| Compound | Symmetry | Functional | Result |
|---|---|---|---|
| rhombohedral F₆NaRb₂Yb | R3̄, no. 148 | r²SCAN | magnitude of C_Q(Na) 0.056 MHz; highest zero-field quadrupole resonance frequency of the Na nuclei 0.028 MHz; EFG V_zz (F) 1.18 ×10²¹ V/m²; EFG asymmetry parameter η at the F site 0.25 |
| HfIr2Al3 | Pmc21 | r²SCAN | L* value 73; CIELAB a* 0.00; b* -1; CIELAB chroma C* 1 |